Simulation summary

Mo5Si3 (I4/mcm), W5Si3-type structure, in shear on (110) along [001], other stresses relaxed; DFT (r2SCAN); distance between the Mo-Si neighbours that the load stretches most (at 17.5% shear strain) 2.860 Å; distance between the Mo-Si neighbours that the load stretches most (at 21% shear strain) 2.948 Å; distance between the Mo-Si neighbours that the load stretches most (at 24.5% shear strain) 3.038 Å; distance between the Mo-Si neighbours that the load stretches most (at 26.3% shear strain) 3.083 Å; distance between the Mo-Si neighbours that the load stretches most (at 28% shear strain) 3.119 Å; distance between the Mo-Si neighbours that the load stretches most (at 28.9% shear strain) 3.144 Å